compound & functional & shortest Rh-Al distance (adsorbate Rh, surface Al) [Å] & nearest-neighbour distance from adsorbate Rh to surface Rh [Å] & adsorbate Rh–C bond length [Å] & adsorbate C–C bond length [Å] & longest Rh-P bond length in the adsorbate [Å] & longest F-P bond length in the adsorbate [Å] \\
\hline
Rh(C$_{2}$H$_{5}$)(PF$_{3}$)$_{2}$ adsorbed on the Al/Rh-terminated RhAl(110) surface & rev-vdW-DF2 & 2.51 & 2.83 & 2.22 & 1.51 & 2.20 & 1.59 \\